Computed values

Formula	Space group	Case	Theory	Remark	Result	experimental value
KRbH2	P4/mmm	-	PET-OMAD-S (machine-learned potential)	-	second-order elastic constant C44 8.45 GPa; isotropic Poisson ratio (VRH) 0.220; polycrystalline longitudinal elastic wave velocity vl 3.550 km/s; polycrystalline transverse sound velocity 2.128 km/s; Debye temperature (elastic) 242.4 K	-
TaNbC2	R3m	-	PET-OMAD-S (machine-learned potential)	-	second-order elastic constant C44 55.56 GPa; isotropic Poisson ratio (VRH) 0.369; polycrystalline longitudinal elastic wave velocity vl 5.825 km/s; polycrystalline transverse sound velocity 2.657 km/s; Debye temperature (elastic) 371.7 K	-
B2 HfRu	Pm-3m	-	DFT-LDA	-	second-order elastic constant C44 85.51 GPa; isotropic Poisson ratio (VRH) 0.301; polycrystalline longitudinal elastic wave velocity vl 5.041 km/s; polycrystalline transverse sound velocity 2.689 km/s; Debye temperature (elastic) 354.2 K	-
Zn2ScTe3F	P-6m2	-	PET-MAD-S 1.6 (machine-learned potential)	-	second-order elastic constant C44 9.10 GPa	-
ZrSnC2	P-4m2	-	MACE-MPA-0 (machine-learned potential)	-	second-order elastic constant C44 30.57 GPa; isotropic Poisson ratio (VRH) 0.391; polycrystalline longitudinal elastic wave velocity vl 4.709 km/s; polycrystalline transverse sound velocity 1.992 km/s; Debye temperature (elastic) 264.8 K	-
lithium metaphosphate	R3m	-	rev-vdW-DF2	-	second-order elastic constant C44 -2.49 GPa	-
TiPtS4	P-3m1	-	optB88-vdW	-	second-order elastic constant C44 17.00 GPa; isotropic Poisson ratio (VRH) 0.233	-
BaAuBi	P63/mmc	on the lattice of BaAgBi	MACE-MPA-0 (machine-learned potential)	-	second-order elastic constant C44 20.02 GPa; isotropic Poisson ratio (VRH) 0.270; polycrystalline longitudinal elastic wave velocity vl 2.545 km/s; polycrystalline transverse sound velocity 1.428 km/s; Debye temperature (elastic) 146.6 K	-
B1 hafnium(III) nitride	-	-	LAK	-	second-order elastic constant C44 125.4 GPa; isotropic Poisson ratio (VRH) 0.256; polycrystalline longitudinal elastic wave velocity vl 6.035 km/s; polycrystalline transverse sound velocity 3.458 km/s; Debye temperature (elastic) 503.1 K	C44 150 GPa (rock salt), Poisson's ratio 0.25 (cubic), Debye temperature 421 K (calorimetric)
Cu8S5Se3	P3m1	-	PET-OMat-S (machine-learned potential)	-	second-order elastic constant C44 11.81 GPa	-
GeSi3	P-4m2	-	PET-OMat-S (machine-learned potential)	-	second-order elastic constant C44 69.04 GPa; isotropic Poisson ratio (VRH) 0.211; empirical-model Hv 8.643 GPa; polycrystalline longitudinal elastic wave velocity vl 7.120 km/s; polycrystalline transverse sound velocity 4.309 km/s; Debye temperature (elastic) 512.9 K	-
SnZn2GeO6	R3	-	MACE-MPA-0 (machine-learned potential)	-	second-order elastic constant C44 75.62 GPa	-
In3P2Sb	P3m1	-	PET-OMAD-S (machine-learned potential)	-	second-order elastic constant C44 23.19 GPa; isotropic Poisson ratio (VRH) 0.302; empirical-model Hv 3.690 GPa; polycrystalline longitudinal elastic wave velocity vl 4.079 km/s; polycrystalline transverse sound velocity 2.172 km/s; Debye temperature (elastic) 237.3 K	-
Pb3Si	P3m1	-	PET-OMat-S (machine-learned potential)	doubtful: it relaxed to a cell whose proportions differ from the given one's by over 8%	second-order elastic constant C44 4.17 GPa	-
SnZrBa2O6	P4/mmm	-	MACE-MPA-0 (machine-learned potential)	-	second-order elastic constant C44 77.29 GPa; isotropic Poisson ratio (VRH) 0.255; polycrystalline longitudinal elastic wave velocity vl 6.251 km/s; polycrystalline transverse sound velocity 3.583 km/s; Debye temperature (elastic) 480.0 K	-
PdFeB2	I-4m2	-	MACE-MPA-0 (machine-learned potential)	-	second-order elastic constant C44 85.38 GPa	-
Ti2NiZnO6	R3	-	PET-OMat-S (machine-learned potential)	-	second-order elastic constant C44 53.40 GPa; isotropic Poisson ratio (VRH) 0.327; polycrystalline longitudinal elastic wave velocity vl 7.257 km/s; polycrystalline transverse sound velocity 3.679 km/s; Debye temperature (elastic) 560.2 K	-
NiBiSc2O6	R3	-	MACE-MPA-0 (machine-learned potential)	-	second-order elastic constant C44 67.03 GPa; isotropic Poisson ratio (VRH) 0.321; polycrystalline longitudinal elastic wave velocity vl 6.252 km/s; polycrystalline transverse sound velocity 3.212 km/s; Debye temperature (elastic) 461.4 K	-
Fe3Co2Ni	P4/mmm	-	EAM (force field)	-	second-order elastic constant C44 120.2 GPa; isotropic Poisson ratio (VRH) 0.341	-
Co2CaSrO4	I4/mmm	-	SevenNet-0 (machine-learned potential)	-	second-order elastic constant C44 33.61 GPa; isotropic Poisson ratio (VRH) 0.314; polycrystalline longitudinal elastic wave velocity vl 5.429 km/s; polycrystalline transverse sound velocity 2.825 km/s; Debye temperature (elastic) 399.2 K	-
BiSbSe3	R3m	-	PET-MAD-S 1.6+D3(BJ) (machine-learned potential)	-	second-order elastic constant C44 21.97 GPa	-
GaIn2P2As	P3m1	on the lattice of In2GaP2Sb	DFT-LDA	-	second-order elastic constant C44 31.20 GPa; isotropic Poisson ratio (VRH) 0.217; polycrystalline longitudinal elastic wave velocity vl 4.536 km/s; polycrystalline transverse sound velocity 2.728 km/s; Debye temperature (elastic) 303.9 K	-
Co2CuAl	P-6m2	-	MACE-MPA-0 (machine-learned potential)	-	second-order elastic constant C44 63.34 GPa; isotropic Poisson ratio (VRH) 0.309; polycrystalline longitudinal elastic wave velocity vl 5.594 km/s; polycrystalline transverse sound velocity 2.942 km/s; Debye temperature (elastic) 430.9 K	-
Hf2Rb2O5	P4/mmm	-	SevenNet-l3i5 (machine-learned potential)	-	second-order elastic constant C44 37.94 GPa; isotropic Poisson ratio (VRH) 0.295; polycrystalline longitudinal elastic wave velocity vl 4.696 km/s; polycrystalline transverse sound velocity 2.532 km/s; Debye temperature (elastic) 328.6 K	-
V2Ti3CN4	R3m	-	PET-MAD-S 1.6 (machine-learned potential)	-	second-order elastic constant C44 189.3 GPa	-
InB2AlN4	P3m1	-	PET-OMAD-S (machine-learned potential)	-	second-order elastic constant C44 102.0 GPa	-
In4PAs3	P3m1	-	SevenNet-0 (machine-learned potential)	-	second-order elastic constant C44 16.59 GPa; isotropic Poisson ratio (VRH) 0.316; empirical-model Hv 2.780 GPa; polycrystalline longitudinal elastic wave velocity vl 3.635 km/s; polycrystalline transverse sound velocity 1.887 km/s; Debye temperature (elastic) 205.3 K	-
SiGe	P-3m1	-	GFN1-xTB (tight binding)	-	second-order elastic constant C44 29.60 GPa	-
Ta3Ti3C4Si2	P3m1	-	SevenNet-0 (machine-learned potential)	-	second-order elastic constant C44 105.5 GPa; isotropic Poisson ratio (VRH) 0.319; polycrystalline longitudinal elastic wave velocity vl 6.049 km/s; polycrystalline transverse sound velocity 3.120 km/s; Debye temperature (elastic) 447.3 K	-
In2RhLi	Fm-3m	-	GGA-PBEsol	-	second-order elastic constant C44 72.54 GPa; isotropic Poisson ratio (VRH) 0.322; polycrystalline longitudinal elastic wave velocity vl 4.361 km/s; polycrystalline transverse sound velocity 2.233 km/s; Debye temperature (elastic) 292.0 K	-
HgZnSe2	P3m1	-	MACE-MPA-0+D3(BJ) (machine-learned potential)	-	second-order elastic constant C44 11.84 GPa	-
Ti2CaSr2O7	I4mm	-	rigid-ion Morse (force field)	-	second-order elastic constant C44 65.20 GPa; isotropic Poisson ratio (VRH) 0.288; polycrystalline longitudinal elastic wave velocity vl 7.157 km/s; polycrystalline transverse sound velocity 3.903 km/s; Debye temperature (elastic) 555.0 K	-